compound	symmetry	functional	result
Cs2Li3H5	No. 12	r²SCAN	theoretical density 2.816 g/cm³; mean nearest-neighbour (NN) spacing 2.144 angstrom; lattice constant a 13.06 angstrom; lattice parameter b 3.649 angstrom; unit-cell parameter c 7.843 angstrom; lattice angle β of the conventional cell 113.0 degrees
Mo2NbIr	No. 131	r²SCAN	theoretical density 12.48 g/cm³; mean nearest-neighbour (NN) spacing 2.582 angstrom; lattice constant a 5.020 angstrom; unit-cell parameter c 5.036 angstrom; mean Mo-site bond distance (CN = 14) 2.920 angstrom